Crystal  System  Method  Remark  Result
HfF<sub>4</sub> (100) with one HfF<sub>4</sub> unit added  ligand transfer F* + Hhfac → hfac* + HF, which hands hfac to the added Hf atom (originally bonded to 6 F), 1.52 nm² supercell  HSE06-D3(BJ)//r2SCAN+rVV10  not checked against measurements; the product has a lower form  reaction energy from the most stable bound state found to the separated products 1.11 eV
the reaction SiH3Cl* → SiH3* + Cl* on Ru/Si-terminated CsCl-type RuSi(110) precovered with 3.1 PF3 per nm²  0.97 nm² cell  optB88-vdW//rev-vdW-DF2  not checked against measurements; it may split as it lands  ΔE<sub>rxn</sub> (species adsorbed separately) 0.14 eV
Al(CH<sub>3</sub>)<sub>2</sub>Cl_ads → Al(CH<sub>3</sub>)<sub>2</sub>_ads + Cl_ads on aluminum-terminated Ni<sub>2</sub>Al<sub>3</sub>(10-11)  -  r2SCAN+rVV10//rev-vdW-DF2  this method puts whole depositions too far uphill  ΔE<sub>rxn</sub> (species adsorbed separately) -0.16 eV
SiBrI* → SiI* + Br* on Si-terminated HfSi(210) (b < c < a)  -  rev-vdW-DF2  not checked against measurements  ΔE<sub>rxn</sub> (species adsorbed separately) -0.18 eV
Si<sub>3</sub>H<sub>8</sub>* + F* → SiH<sub>3</sub>SiH<sub>2</sub>SiH<sub>2</sub>* + HF* on Mo/Si-terminated tetragonal MoSi<sub>2</sub>(110)  -  RPBE//rev-vdW-DF2  not checked against measurements; an adsorbate has partly split; a bond is so stretched that an adsorbate may be little more than its pieces  ΔE<sub>rxn</sub> (species adsorbed separately) 0.74 eV
the reaction SiH2Cl2* → SiH2Cl* + Cl* on Co/Si-terminated CoSi(100) precovered with 4.3 PF3 per nm²  1.17 nm² cell  RPBE//rev-vdW-DF2  not checked against measurements  ΔE<sub>rxn</sub> (species adsorbed separately) -0.26 eV
adsorbate-free Si(001)-(2 × 1)  reaction H2O(g) → OH* + H* (dissociative adsorption) at facing atoms of two dimer rows (bare Si and bare Si), cell area 2.36 nm²  r2SCAN+rVV10  not checked against measurements; a state with two lone dangling bonds may have a lower, spin-polarized form  reaction energy relative to the separated reactants -2.57 eV
the reaction TiCpCl3* + H* → TiCl3* + CpH* on Si/Ti-terminated C54-TiSi2(131) (axes a < b < c)  -  rev-vdW-DF2  this method puts whole depositions too far uphill  ΔE<sub>rxn</sub> (species adsorbed separately) -0.73 eV